crystal; system; theory; remark; result
bare (100) face of TiN; reaction Co(CO)3(NO) → O* + C3CoNO3*, 1.16 nm² cell; rev-vdW-DF2//r2SCAN+rVV10; "r2SCAN+rVV10 missed its lab check on barriers; its electronic state is in doubt; other bonds change too; the adsorbed molecule has a nearly broken bond"; barrier height measured from the adsorbed state 0.68 eV
bare amorphous HfO2; "reaction Ru(dmbd)(CO)3 → RuC9H10O3* (in which its C bonds to the surface's O; Ru(dmbd)(CO)3 = tricarbonyl(2,3-dimethylbutadiene)ruthenium), 1.19 nm² cell"; r2SCAN+rVV10; "this method missed its lab check on barriers; one patch of a glass that a learned potential made"; "barrier height measured from the adsorbed state 0.53 eV; transition-state level, with the zero of energy at the separated reactants -0.83 eV"
clean ruthenium (0001) surface; "reaction Hf(NMe2)4 → C8H23HfN4* + H* (by C-H scission; Hf(NMe2)4 = tetrakis(dimethylamido)hafnium) at a full inhibitor layer of butyltrihydroxysilane (bound by Si(nBu)(OH)3 → SiC4H11O3* + ½ H2; 5.1 per nm²), 1.57 nm² cell, gas at 10 Pa"; transition-state theory on rev-vdW-DF2//r2SCAN+rVV10; "not checked against measurements; from a constrained structure, not a true saddle; with estimated vibrations"; log10[k(250 °C)/s⁻¹] for the adsorbed precursor state reacting -58.7
amorphous SiO2 with 4.1 OH per nm²; reaction O-H* + Y(MeCp)3 → O-Y(MeCp)2* + MeCpH (Y(MeCp)3 = tris(methylcyclopentadienyl)yttrium), 1.45 nm² cell; optB88-vdW//r2SCAN+rVV10; "not checked against measurements; one patch of a glass that a learned potential made; the slab has a lower form"; "adsorbed-product state energy with respect to the isolated reactants -2.06 eV; ΔE, separated reactants → separated products -1.02 eV; ΔE_rxn (separated reactants → separated products, surface annealed) -1.59 eV; reaction energy for desorption of the gaseous product 1.04 eV"